Simulation summary

crystal  symmetry  functional  remark  lattice parameter along the a axis [Å]
ordered Na₀.₅Li₀.₅H₂N  Fdd2  PBEsol  doubtful  7.409